First-principles data

| Crystal | Case | Functional | Remark | Result |
|---|---|---|---|---|
| the aqueous cleavage of the Si-O bond of Si(CH3)3-OSiH3 (a cluster model of a low-k organosilicate) by OH⁻ with N(CH3)4⁺ | 3 further explicit waters, etchant at 1 mol/L, its parts already together, associative path | PBE0-D3(BJ)/SMD//B3LYP-D4 | this method missed its lab check | G(reactant complex) − G(separated reactants) at 25 °C 23.5 kJ mol⁻¹; G(TS1) − G(separated reactants) for Si–O formation at 25 °C 74.0 kJ mol⁻¹; relative Gibbs energy of the intermediate adduct (25 °C, separated reactants taken as zero) 59.8 kJ mol⁻¹; relative free energy of TS2 at 25 °C (Si-O cleavage, separated reactants taken as zero) 66.8 kJ mol⁻¹; product-complex free energy at 25 °C, referenced to the free reactants -8.2 kJ mol⁻¹ |
| HF-assisted water attack on SiH(SiH3)2–Cl (molecular model of halogen-etched silicon) with Si–Cl bond rupture in aqueous solution | 3 further explicit waters, etchant at 1 mol/L, associative path | ωB97M-V/SMD//B3LYP-D4 | this method missed its lab check | G(reactant complex) − G(separated reactants) at 25 °C 30.8 kJ mol⁻¹; relative Gibbs energy of the intermediate adduct (25 °C, separated reactants taken as zero) 29.7 kJ mol⁻¹; free energy of the second transition state (Si–Cl bond breaking and 3 hydrogen transfers) with respect to the isolated reactants at 25 °C 33.2 kJ mol⁻¹; product-complex free energy at 25 °C, referenced to the free reactants 21.3 kJ mol⁻¹ |